Simulation summary

Formula; Space group; System; experiment; Theory; Remark; E_vac − E_CBM [eV]
mercuric iodide; -; Cd_Hg in a sheet, 1 of 8 replaced; -; DFT (LDA); -; 4.5
tetragonal ordered CdS0.2Se0.8; I-4m2; (100) slab, film thickness 8.5 Å; -; HISS; -; 4.0
V2CdBr6; -; neutral vanadium antisite on the Br site (next to 3 V) in a sheet, supercell of 27 atoms; -; DFT (r2SCAN); "not the ground state; doubtful"; 4.4
rhombohedral vanadium sesquioxide; R-3; (11-20) slab, film thickness 7.2 Å; -; DFT (r2SCAN); doubtful; 4.2
Cs2SnBrI3; Immm; (100) surface, 8.6 Å film; -; hybrid DFT (HSE06); -; 3.0
monoclinic MgTl2Cl4; C2/m; (100) slab, film thickness 11.6 Å; -; DFT (PBEsol); -; 3.1
monoclinic SrCuBiS3; P2_1/m; (010) slab, film thickness 7.9 Å; -; PBEsol+D3(BJ); -; 3.2
orthorhombic WMoS2Se2; Pmc2_1; two-dimensional structure, 2 monolayers; -; r²SCAN+D3(BJ); -; 4.0
monoclinic CsH2N; P2_1/m; (110) slab, film thickness 9.6 Å; -; SCAN; -; 0.7
trigonal Li2BaCaP2; P-3m1; (11-20) slab, film thickness 11.0 Å; -; DFT (LDA); -; 2.6
tetragonal YBiV2O8; I-4m2; (100) slab, film thickness 7.2 Å; -; DFT (LDA); -; 4.4
ZrBrCl; -; neutral Br_Cl in a sheet, supercell of 36 atoms; -; SG4; -; 3.7
AsSe2; C2/m; sheet, 3 layers; -; r²SCAN+D3(BJ); -; 4.3
monoclinic SrMg3SnN4; Cm; (010) slab, film thickness 6.9 Å; -; HSEsol; -; 3.5
MgCdSe2; Cm; (010) surface, 10.6 Å film; -; DFT (LDA); -; 4.2
orthorhombic HfTi2GeO8; Immm; (001) slab, film thickness 9.8 Å; -; hybrid DFT (HSE06); -; 4.9
rhombohedral ordered MgS0.5Te0.5; R3m; (11-20) slab, film thickness 6.4 Å; -; DFT (r2SCAN); -; 2.9
InHBr; C2/m; (001) surface, 8.9 Å film; -; hybrid DFT (HSE06); -; 2.5
trigonal RbTlS; P3m1; (11-20) slab, film thickness 10.7 Å; -; DFT (PBEsol); -; 2.3
monoclinic LiMnF4; P2_1/c; (010) slab, film thickness 9.3 Å; -; hybrid DFT (HSE06); -; 5.1
Sr2Pb; Pnma; (001) surface, 10.1 Å film; -; r²SCAN+SOC; -; 2.6
orthorhombic silicon diarsenide; -; two-dimensional structure, 1-layer slab; -; TASK; -; 3.3
trigonal Ga4NP2As; P3m1; (11-20) slab, film thickness 5.6 Å; -; HLE17; -; 4.9
UO2F2; -; sheet; -; HISS; -; 4.4
NiAs-type barium oxide; P6_3/mmc; (11-20) slab, film thickness 15.0 Å; BaO (Fm-3m): electron affinity 1.3 eV; DFT (r2SCAN); -; 0.6
Ag2HgI4; I-42m; (101) surface, 17.0 Å film; -; hybrid DFT (HSE06); -; 4.0
orthorhombic GaSBr; Pmn2_1; two-dimensional structure, 3 monolayers; -; HISS+SOC; -; 3.8
hexagonal YHBrI; P6_3mc; two-dimensional structure, 4 monolayers; -; r²SCAN+rVV10; doubtful; 2.6
monoclinic TiSi3C4; Cm; (010) slab, film thickness 7.8 Å; -; DFT (LDA); -; 4.1
VCdI4; -; neutral Vac_Cd in a sheet, supercell of 36 atoms; -; HSEsol; -; 5.4
monoclinic K2HgCl4; C2/m; (001) slab, film thickness 20.6 Å; -; DFT (r2SCAN); -; 3.0
scandium oxyiodide; -; Br_I (2-fold site) in a sheet, doped with 25% bromine; -; HSE12; doubtful; 3.2